Computed values

Q: What does GGA-PBEsol give for Cl diffusion along the Σ7 (321)[-111] symmetric tilt grain boundary in fcc Rh (remark: the same calculation in r2SCAN missed its lab check)?
A: The energy of substitutional Cl above the most favourable Cl configuration there is 0.00 eV, the relative energy of the substitutional Cl–vacancy pair on Rh sites, referenced to the most stable Cl state there is 0.29 eV and the Cl interstitial(cy) energy relative to the Cl ground-state configuration there is 1.23 eV.